Simulation summary

Formula & System & Functional & Remark & Energy to press the molecule through the layer, relative to the gas [eV] \\
\hline
adsorbed Si$_{2}$H$_{6}$ on the Si-terminated (111) surface of C54-phase TiSi$_{2}$ at a CH$_{3}$CH(CH$_{3}$)O precoverage of 4.4 nm⁻² & 1.36 nm² cell & RPBE//rev-vdW-DF2 & the search may have missed a lower arrangement of the layer; a rough estimate, and no saddle & 1.54 \\
SiH2Cl2 adsorbed on Co/Si-terminated CoSi(100) precovered with 8.5 Cl per nm² & 1.17 nm² cell & RPBE//rev-vdW-DF2 & a rough estimate, and no saddle & 2.46 \\